formula, symmetry, system, theory, remark, result
ScGeSbO6, P42nm, Si on Sb's site, r2SCAN with HSE06 band edges, further charges may be stable, "ZPL (e⁻ capture at q = 0) 2.63 eV; relaxation energy for electron capture in charge state 0 1.22 eV; average phonon energy ⟨ħω⟩ for electron trapping at a defect of charge 0 65 meV; HR factor S, lower limit (e⁻ capture, charge state 0) 18.8; classical barrier for nonradiative electron capture in the 0 charge state 0.41 eV; free-to-bound emission peak (radiative electron capture, initial q = 0) 1.41 eV"
La2InBi5(010) slab, "Cmmm, no. 65", "top layer Bi (out of InBi3), then La", r2SCAN+rVV10, -, work function 4.21 eV